First-principles data

With r²SCAN, we obtain for PtNi6Zn2 (C2/m) a magnetic moment of 0.37 μB/atom.
Calculations on orthorhombic SrMgGe (#62) with HISS yield a computed smallest direct gap of 0.535 eV.
Calculations on the (110) surface of La4YIn5 (P4/mmm) (10.8 Å film) with HSE yield a work function of 3.00 eV.
Calculations on the trigonal RuRhCoAl3 (11-20) surface (#156) (6.2 Å thick) with r²SCAN yield a work function of 4.77 eV.
In experiments on undoped CdSe (sphalerite, F-43m), the band gap is 1.7 eV (300 K, direct). With HSE12s, we obtain for a Sn_Se center in zinc-blende CdSe (#216) (1 out of 16) a computed widest gap near the Fermi level of 0.513 eV, a computed gap between filled and empty levels of 0.000 eV, a net spin moment of the cell of 2 μB and a largest spin moment on one atom of 0.524 μB.
Calculations on the (100) surface of Pd4AuIn (C2/m) (16.8 Å film) with vdW-DF-C09 (remark: doubtful) yield a density of states within about 0.2 eV of the Fermi level of 0.488 states/eV per atom.
Calculations on a sheet of rhombohedral Sn2PtS6 (#148) (1-layer-thick film) with HSE06+D3 yield an electron affinity of 4.31 eV.
With r²SCAN, we obtain for an Au_Zn center in monoclinic Cu2ZnSnSe3Te (#8) (1 out of 4) a density of states within about 0.4 eV of the Fermi level of 0.254 states/eV per atom.
Calculations on a V_O⁰ center (next to 3 Cd and 1 In) in tetragonal CuCd6InO8 (#111) (supercell of 32 atoms) with BLYP yield a density of states within about 0.4 eV of the Fermi level of 0.408 states/eV per atom, a spin polarisation near the Fermi level of -7.66 %, a net spin moment of the cell of 0.160 μB and a largest spin moment on one atom of 0.109 μB.
Calculations on the orthorhombic Pd8Zn3P2 (110) surface (#65) (13.0 Å thick) with r²SCAN yield a work function of 4.59 eV.
Calculations on tetragonal HfZrCu2Sn4 (#99) with HSE yield a density of states within about 0.4 eV of the Fermi level of 0.340 states/eV per atom.
With PET-OMat-S (machine-learned potential), we obtain for tetragonal BaSn2Ge2 (#139) a lowest optical phonon at the zone centre (negative if imaginary) of 57.27 cm⁻¹.